Rh2HfIn(213) (#139) by r²SCAN → E_surf 1.9 J/m2
WIr3Al3Si2 (#65) by r²SCAN → E_form -0.7 eV per atom
Ta7V7WPoO40 (#8) by r²SCANh → calculated band gap 3.5 eV
SrPbPt2O6 (#11) by r²SCAN → elastic shear modulus 32 GPa, modulus of elasticity in tension 84 GPa
Sc11Ni8Bi11 (#5) by r²SCAN+rVV10 → crystal density 8.47 g cm⁻³, decomposition energy (negative if stable) 29 meV per atom, cohesive energy of the solid 4.50 eV per atom, total density of states (TDOS) at EF 0.13 per eV per atom
arsenolite (arsenious oxide) (#227) by r²SCAN → crystal density 3.72 g cm⁻³, cohesive energy of the solid 4.08 eV per atom [experiment: density 3.89 g/cm³ (arsenolite, molecular As4O6 form), cohesive energy 4.1007 eV per atom (arsenolite, 0 K)]
TlHf4Te5 (P-6m2) by r²SCAN+rVV10 → compression modulus 73 GPa
Mn8Pt7Be (#139) by r²SCAN → elastic shear modulus 81 GPa, modulus of elasticity in tension 209 GPa
Cr2Si (I4/mcm), (112) surface by r²SCAN → work function φ 4.2 eV
Li2InGaTe2Se2 (#5) by HSE06 → calculated minimum direct band gap 2.58 eV
Mo3B (#63) by r²SCAN → net spin moment 0.0 Bohr magnetons per atom
Sm23Mg4Pt7 (P63mc), interstitial H by r²SCAN (remark: 4f moments left out) → E_bind (single H interstitial) 0.93 eV, volume occupied by a single inserted H atom 3.4 Å³, change in total cell magnetisation on addition of one hydrogen atom -1.3 μB
Ta3Pd6Hg2 (#71) by r²SCAN+rVV10 → net spin moment 0.0 Bohr magnetons per atom
Sr3Pr4O9 (P-3m1) by HSE06 (remark: 4f levels left out) → calculated band gap 5.0 eV
Y3HfN4 (R-3m) by r²SCAN → elastic shear modulus 144 GPa, modulus of elasticity in tension 347 GPa
KHf2N3 (I4/mmm), (213) surface by r²SCAN → E_surf 1.6 J/m2
CaNbBO (#63) by r²SCAN → E_surf for the lowest-energy termination of the most easily formed face 0.71 J/m2
MnFeNi4Rh2 (#123) by r²SCAN → volume per atom 12 Å^3/atom
15R-zinc monosulfide by an optimally tuned hybrid (PBE-based) → SR exact-exchange weight from optimal tuning 33.0 %, position variance ⟨r²⟩ − ⟨r⟩² of the tuning Wannier function 2.04 Å²
K2NiF4-type dicalcium germanate (#139) by r²SCAN+rVV10 → compression modulus 160 GPa
ScW3B4(100) (#38) by PBEsol → E_surf 3.0 J/m2
Cs3RbTlAl3S8 (#9), Be_Al defect by derived from HSE06, and from the study of a defect (r²SCAN, against HSE06's band edges, with one trapped carrier's self-interaction removed) → impurity acceptor level depth, measured from the closest band edge 1.37 eV
Y4C5(110) (#55) by RPBE → RPBE-calculated nitrogen adsorption energy ΔE_N* -1.35 eV
Zn2AuInSe4 (#121) by HSE06 → calculated minimum direct band gap 0.94 eV, calculated Eg (with SOC) 0.84 eV, crystal density 6.23 g cm⁻³, decomposition energy (negative if stable) 50 meV per atom